## SbVS4 in P-6m2, spins ferromagnetic
LDA results
density of states within about 0.4 eV of the Fermi level: 0.581 states/eV per atom
spin polarisation near the Fermi level: -11.09 %
largest spin moment on one atom: 0.514 μB

## Sn4Na9 in Cmcm, No. 63, +3% (001) biaxial strain
PBEsol results
density of states within about 0.4 eV of the Fermi level: 0.298 states/eV per atom
energy relative to the unstrained cell: 8.048 meV/atom
mean in-plane stress, positive in tension: 1.452 GPa

## Mo3W4N7 in P-6m2, No. 187, ε_biax = +2.4% in the (11-20) plane, all other strains zero
PBE results
density of states within about 0.4 eV of the Fermi level: 0.594 states/eV per atom

## InGaBSb3 in Cm, +1% uniaxial strain along [010]
PBE results
density of states within about 0.4 eV of the Fermi level: 0.113 states/eV per atom
energy relative to the unstrained cell: 0.640 meV/atom
uniaxial stress, positive in tension: 0.757 GPa

## Al10MoNb in R-3, No. 148, under uniaxial strain of -3% in the [0001] direction
PBEsol results
density of states within about 0.4 eV of the Fermi level: 0.204 states/eV per atom
energy relative to the unstrained cell: 11.43 meV/atom
uniaxial stress, positive in tension: -7.858 GPa

## TaHfSi3Ge in Cm, No. 8
LDA results
density of states within about 0.4 eV of the Fermi level: 0.407 states/eV per atom

## lead palladium oxide in Imma, No. 74
revTPSS results
density of states within about 0.4 eV of the Fermi level: 0.074 states/eV per atom

## WMo2N3 in P63/mmc
PBE results
density of states within about 0.4 eV of the Fermi level: 0.471 states/eV per atom

## PbSi3C3Sn in P3m1, No. 156
LDA results
remark: doubtful
density of states within about 0.4 eV of the Fermi level: 0.206 states/eV per atom

## Ta5Pt3Si8 in Pm
PBEsol results
density of states within about 0.4 eV of the Fermi level: 0.386 states/eV per atom

## Zr3NbO8 in I4/mmm, No. 139
LDA results
density of states within about 0.4 eV of the Fermi level: 0.332 states/eV per atom

## Mn2HfSr3O9 in P4mm, No. 99, -0.75% (001) biaxial strain
LDA results
density of states within about 0.4 eV of the Fermi level: 0.375 states/eV per atom
largest spin moment on one atom: 2.571 μB

## TaNbW2S8 in P1, -1% biaxial strain in the (100) plane
PBE+D3(BJ) results
remark: doubtful: it relaxed to a cell whose proportions differ from the given one's by over 8%
density of states within about 0.4 eV of the Fermi level: 0.420 states/eV per atom
energy relative to the unstrained cell: 3.126 meV/atom
mean in-plane stress, positive in tension: -2.725 GPa

## Al5BN3P3 in Cm, No. 8, under an applied pressure of 3 GPa
PBEsol results
remark: doubtful
density of states within about 0.4 eV of the Fermi level: 0.081 states/eV per atom

## Sn3TaSe8 in P2/m, No. 10, -1% (010) biaxial strain
LDA results
density of states within about 0.4 eV of the Fermi level: 0.239 states/eV per atom

## CuCdSSe in R3m, No. 160
PBEsol results
density of states within about 0.4 eV of the Fermi level: 0.533 states/eV per atom

## Co4Li3O4F3 in I4/mmm, No. 139
PBE results
density of states within about 0.4 eV of the Fermi level: 0.700 states/eV per atom
spin polarisation near the Fermi level: -77.61 %
largest spin moment on one atom: 2.562 μB

## Nb2TaC3 in C2/m, No. 12, C2/m-type order, 39% pairs of dissimilar atoms
PBE results
density of states within about 0.4 eV of the Fermi level: 0.434 states/eV per atom

## omega-tungsten diboride, ε_biax = +1% in the (10-10) plane, all other strains zero
PBE results
density of states within about 0.4 eV of the Fermi level: 0.293 states/eV per atom
energy relative to the unstrained cell: 4.552 meV/atom
mean in-plane stress, positive in tension: 7.856 GPa

## Ti5HfN6 in P2/m, No. 10, -1.2% (001) biaxial strain
PBEsol results
density of states within about 0.4 eV of the Fermi level: 0.386 states/eV per atom
energy relative to the unstrained cell: 4.979 meV/atom
mean in-plane stress, positive in tension: -6.765 GPa

## HfNb3S8 in P4/mmm, at 5 GPa
PBE results
remark: doubtful
density of states within about 0.4 eV of the Fermi level: 0.961 states/eV per atom

## Ti3ZrHf2H6 in Pm, No. 6
PBEsol results
density of states within about 0.4 eV of the Fermi level: 0.596 states/eV per atom

## ordered MoS0.75Te1.25 in Pm, No. 6, +3% (001) biaxial strain
PBE+D3(BJ) results
density of states within about 0.4 eV of the Fermi level: 0.399 states/eV per atom
energy relative to the unstrained cell: 19.76 meV/atom
mean in-plane stress, positive in tension: 4.923 GPa

## MnVO4 in Cmcm, +1.5% uniaxial strain along [100]
LDA results
density of states within about 0.4 eV of the Fermi level: 0.426 states/eV per atom
spin polarisation near the Fermi level: -69.86 %
largest spin moment on one atom: 1.943 μB
energy relative to the unstrained cell: 1.284 meV/atom
uniaxial stress, positive in tension: 2.669 GPa

## ZrTiSiGe in Pm
PBEsol results
density of states within about 0.4 eV of the Fermi level: 0.407 states/eV per atom

## mercury thiochromite in Fd-3m, No. 227, under uniaxial strain of +0.5% in the [001] direction
PBEsol results
density of states within about 0.4 eV of the Fermi level: 0.090 states/eV per atom
spin polarisation near the Fermi level: 37.65 %
largest spin moment on one atom: 2.859 μB
energy relative to the unstrained cell: 0.082 meV/atom
uniaxial stress, positive in tension: 0.309 GPa
experimental value: unstrained HgCr2S4 (Fd-3m): ordered moment = 2.71 μB (for Cr, 4.2 K)

## VNbC2 in P-6, on the lattice of TaNbC2
PBEsol results
density of states within about 0.4 eV of the Fermi level: 0.682 states/eV per atom

## δ3-molybdenum mononitride, under uniaxial strain of -1.5% in the [0001] direction
PBEsol results
remark: doubtful: the average over energy may be far from the value at the Fermi level itself, and can even change the other way
density of states within about 0.4 eV of the Fermi level: 0.386 states/eV per atom

## oP10-chromium tetraboride
r²SCAN results
density of states within about 0.4 eV of the Fermi level: 0.108 states/eV per atom

## PbSi5C3Ge3 in P3m1, No. 156, constrained to the NbSi5C3Ge3 lattice
rSCAN results
density of states within about 0.4 eV of the Fermi level: 0.265 states/eV per atom

## Ge4S6TeSe in Pm
LDA results
density of states within about 0.4 eV of the Fermi level: 0.228 states/eV per atom

## NbTa2CN2 in Ima2, No. 46
revTPSS results
density of states within about 0.4 eV of the Fermi level: 0.229 states/eV per atom